one Pb adatom on free-standing monolayer 1H-MoS<sub>2</sub> with a 21.8° pentagon/heptagon tilt grain boundary (S-S bonded) (at its adsorption site) was studied in r2SCAN+rVV10 (remark: the spin state depends on the k-mesh), where its Hirshfeld moment of Pb equals 0.00 μB and its net spin moment equals 2 μB.